Simulation summary

monoclinic C₁₀H₈I₂N₂Pt (C2/c), 6 GPa | HSE06+D3(BJ) (remark: doubtful) | hole mass (harmonic mean over directions): 1.799 m_e
orthorhombic C₂HCl₅ (Pnma), 2 GPa | LDA | hole mass (harmonic mean over directions): 2.817 m_e
monoclinic Se₂S (P2₁), 8 GPa | r2SCAN+D3(BJ) (remark: doubtful) | hole mass (harmonic mean over directions): 0.442 m_e
R-phase BFO | HISS (remark: doubtful) | hole mass (harmonic mean over directions): 2.353 m_e